r2SCAN+rVV10 run on H2MnPCO6 [C2/m], substitutional nickel impurity at the manganese site, 1 in 4 finished: M_tot per cell = 17 μB, largest local magnetic moment (spin contribution) = 4.497 μB
r²SCAN run on Mn2Pd4InSn [R-3m], neutral indium vacancy, 32-atom cell (remark: doubtful) finished: M_tot per cell = 35.17 μB